Computed values

We ran r2SCAN ΔSCF on r2SCAN+rVV10 geometries on a surface Zr atom (bonded to 6 O, and to Cl of the adsorbate; 1.3 Å below the adsorbate-free surface's top heavy atom; one of 4 alike) beside reacted WCl6 (split into Cl5W (on O and Zr) and Cl (on Zr)) on clean (-111)-oriented monoclinic ZrO2 surface (adsorbate coverage of 0.75 per nm²) (remark: its lab check passed, but had no case like this; its calibration, in a metal, may not carry over; other products may be lower; less sure for a transition metal in a compound) and found that its core-level Zr 3d5/2 binding energy (from the vacuum level of the adsorbate-free surface, calibrated to one measured line) is 186.74 eV.